DFT (r2SCAN) gives Ta5V4Mo in Cm a volume of 16 Å³ per atom.

r²SCAN+rVV10 gives a silicon-on-germanium substitution (site 1 of 2) in Al2Ge2O7 in P21/m, No. 11 (1 of 8 replaced) a computed largest Eg near the Fermi energy of 3.896 eV and a computed HOMO-LUMO gap of 3.896 eV.

DFT (r2SCAN) gives La3Co3Ni3As5P in Cmme, No. 67 (dopants close together) a minimum P–P separation of 2.964 Å.

DFT (r2SCAN) predicts that Mn3Fe3Co2Ni2 in P4mm, No. 99 (remark: doubtful: it includes the strain energy of another functional's geometry) has a ΔHf of 0.2 eV/atom.